Calculated properties

According to r2SCAN+U, Mn2ScOsO6 (#146) has a magnetization M of 0.70 Bohr magnetons per atom. At the r2SCAN level, U3Fe5Ge2 (#123) shows a magnetization M of 1.47 Bohr magnetons per atom. At the r2SCAN level, Cu5Pd2O8 (C2/m) shows a magnetization M of 0.07 Bohr magnetons per atom. According to r2SCAN, ZrPtAl (#189) has a magnetization M of 0.00 Bohr magnetons per atom. At the HSE06 level, potassium lithium tungstate (#173) shows a magnetization M of 0.00 Bohr magnetons per atom. According to r2SCAN, ZnNi3O4 (R-3m) has a magnetization M of 0.00 Bohr magnetons per atom. At the r2SCAN+D4 level, Ge3As2Te6 (#166) shows a magnetization M of 0.00 Bohr magnetons per atom. According to r2SCAN, NiNbO4 (I41md) has a magnetization M of 0.17 Bohr magnetons per atom. At the r2SCAN+U level, KFeAsO4 (R-3) shows a magnetization M of 0.00 Bohr magnetons per atom. According to r2SCAN, CoNiBe2 (R-3m) (remark: the magnetic order is undecided) has a magnetization M of 0.00 Bohr magnetons per atom. At the r2SCAN level, aluminum orthoarsenate (#109) shows a magnetization M of 0.00 Bohr magnetons per atom. At the PBE level, Pt2HfSn (P63/mmc) shows a magnetization M of 0.00 Bohr magnetons per atom. According to HSE06, cubic sodium tetraselenoantimonate (#217) has a magnetization M of 0.00 Bohr magnetons per atom. At the r2SCAN level, SrSc2ThO6 (Pmc21) shows a magnetization M of 0.00 Bohr magnetons per atom. According to r2SCAN+rVV10, ordered K0.5Li0.5ScTe2 (#166) has a magnetization M of 0.00 Bohr magnetons per atom. At the r2SCAN+rVV10 level, Ra3Ba5Pb4 (#164) shows a magnetization M of 0.00 Bohr magnetons per atom.